Simulation summary

Ge1 N8 Si5 in Pm, No. 6 | DFT (LDA) | me*: 0.51 mₑ
Ge2 S6 Sb2 Sn1 in R3m, No. 160 | rev-vdW-DF2 | theoretical bandgap: 0.00 eV
B2 C1 Ni2 Y1 in I4/mmm, No. 139, (001) in-plane biaxial strain of -2% | DFT-PBEsol | DOS within ~0.2 eV of EF: 0.497 states/eV per atom
hexagonal close-packed Sn | DFT (LDA) (remark: doubtful: it includes the strain energy of another functional's geometry) | energy relative to the diamond cubic phase: 15.88 meV/atom
intermetallic PtPd in Pm-3m, No. 221 | DFT (r2SCAN) | V/N: 15.2 Å³/atom
tungsten sulfide WS2, nanosheet, in-plane strain: +4%, biaxial | DFT-PBEsol | theoretical lowest direct band-gap energy E_dir: 1.446 eV
magnesium cadmium zinc selenide MgCdZnSe3 in P3m1, No. 156, constrained to the MgCdZnS3 lattice | DFT-PBE | ⟨ε∞⟩: 6.219 | orientationally averaged refractive index in the long-wavelength limit: 2.494
strontium tin titanium oxide SrSnTi2O6 in P4/mmm, No. 123, pressurized to 2 GPa | DFT-PBEsol | lattice constant a: 3.888 Å | unit-cell edge length c: 7.781 Å | density ρ: 5.621 g/cm3 | average nearest-neighbor distance ⟨dNN⟩: 2.103 Å | shortest Sr–X distance (X in the first shell): 2.733 Å | longest center-to-vertex distance in the Sr coordination polyhedron: 2.749 Å
O1 Pb6 S5 in C2/m, No. 12 | PBE0@PBE | theoretical lowest direct band-gap energy E_dir: 1.198 eV
indium gallium arsenide In5GaAs6 in P31m, No. 157 | DFT (r2SCAN) | θD^el: 259.2 K
NiAs-type CrTe in P6_3/mmc, No. 194 | DFT-PBEsol | lattice constant a: 4.042 Å | unit-cell edge length c: 5.949 Å | density ρ: 7.086 g/cm3 | average nearest-neighbor distance ⟨dNN⟩: 2.767 Å [measured: a = 3.981 Å]
As1 In6 P2 Sb3 in Pmm2, No. 25 | DFT-PBEsol | θD^el: 222.7 K
hcp Nb in P63/mmc | CHGNet 0.3.0 (machine-learned potential) (remark: doubtful: it relaxed to a cell whose proportions differ from the given one's by over 8%) | elastic constant C11: -53.57 GPa | elastic constant C12: 366.6 GPa | elastic constant C13: 128.0 GPa | elastic constant C33: 165.9 GPa | elastic constant C44: 3.54 GPa
Cu2 Mg1 Se4 Si1 in P-3m1, No. 164 | DFT (r2SCAN) (remark: doubtful: it includes the strain energy of another functional's geometry) | formation energy per atom: -0.27 eV per atom
scandium indium aluminum nitride ScInAl2N4 in I-4, No. 82, (001) in-plane biaxial strain of -3% | GW (G0W0@PBE) | theoretical lowest direct band-gap energy E_dir: 3.931 eV
WZ AlAs, (0001) in-plane biaxial strain of -1.5% | DFT-PBEsol | static relative permittivity: 11.4 [measured: unstrained AlAs (F-43m): static permittivity 10.06 (300 K)]
Li2TaNbO6 in R3, +2% biaxial strain in the (0001) plane, other dimensions held | HSE06@PBE | theoretical bandgap: 5.37 eV
Cl3 Mg3 N1 in Pm-3m, No. 221 | DFT-PBEsol | lattice constant a: 4.871 Å | density ρ: 2.776 g/cm3 | average nearest-neighbor distance ⟨dNN⟩: 2.436 Å
Hf1 O8 Si1 Zr2 in C222, No. 21 | mBJ (remark: doubtful) | hole eff. mass (directional harmonic avg.): 3.528 mₑ
Cd1 P1 Te3 in C2/m, No. 12 | PET-OMAD-S+D3(BJ) (machine-learned potential) | formation energy per atom: 0.01 eV per atom
cadmium magnesium zinc selenide CdMgZn2Se4 in P-42m, No. 111, +2.4% equibiaxial strain in (110), other strain components zero | DFT-PBE | me*: 0.10 mₑ
KLaSn2O6 in P4/mmm | DFT (r2SCAN) | theoretical lowest direct band-gap energy E_dir: 2.857 eV
hafnium zirconium oxide HfZrO4 in P-4m2, No. 115, (110) in-plane biaxial strain of +1% | DFT-PBE | E_strain: 2.415 meV/atom | average of the two in-plane principal stresses (tension taken as positive): 3.563 GPa
Cd1 Hg1 S1 Se1 in Pmm2, No. 25 | revPBE (remark: without LO-TO splitting) | highest optical phonon frequency at Γ: 226 cm-1